At the PET-OMat-S (machine-learned potential) level, MnAl5 (P-62m) (+1% biaxial strain in the (0001) plane) shows a volume per atom of 14.6 Å³/atom.
According to HSE06, ZnCd3Sb4P4 (P1) has a theoretical band-gap energy of 0.67 eV.
According to PET-OMAD-S (machine-learned potential), orthorhombic ordered BaHf0.5Ti0.5RhAs2 (C222) has a softest optical mode frequency at q = 0 (negative if unstable) of 71.71 cm-1.
According to r2SCAN, rhombohedral LaAuGa2 (R-3m) has a theoretical band-gap energy of 0.00 eV.